{"compound": "monoclinic Y2Pd3Si2", "space_group": "C2/m, no. 12", "method": "r2SCAN", "minimum palladium–silicon bond distance d_min [Å]": 2.52, "minimum yttrium–silicon bond distance d_min [Å]": 2.92}
{"compound": "orthorhombic V4SiSe4", "space_group": "Pbam, no. 55", "method": "r2SCAN+rVV10", "NN Si–Si separation [Å]": 2.21, "minimum vanadium–silicon bond distance d_min [Å]": 2.43, "minimum vanadium–selenium bond distance d_min [Å]": 2.49}